{"compound": "4H-SiC", "space_group": "#186", "system": "complex of a chlorine dopant on a carbon site and a phosphorus dopant on a carbon site (Cl_C–P_C), 4H polytype, charge -1, spin 1/2, on the hexagonal site of C and the quasi-cubic site of C, about C1 symmetry, nucleus: Si with 4 C at 1.88 to 1.89 Å, 2.68 Å from the atom with the most spin", "method": "PBEsol on HSE06 geometries", "remark": "probably depends on the cell's size; rough, as it's sensitive to the k-mesh; the isotropic part lacks core polarization", "isotropic ²⁹Si hyperfine coupling a [MHz]": -40.2, "axial ²⁹Si hyperfine coupling b (A∥ = a + 2b) [MHz]": -1.62}
{"compound": "Si", "system": "complex of substitutional tin and an interstitial chromium atom (Sn_Si–Cr_i), charge +1, spin 5/2, about C2v symmetry, nucleus: Si with 4 Si at 2.35 to 2.42 Å and 1 Cr at 2.74 Å, 2.74 Å from the atom with the most spin", "method": "DD-PBE0 on HSE06 geometries", "remark": "the isotropic part lacks core polarization", "isotropic ²⁹Si hyperfine coupling a [MHz]": 2.58, "axial ²⁹Si hyperfine coupling b (A∥ = a + 2b) [MHz]": -1.56}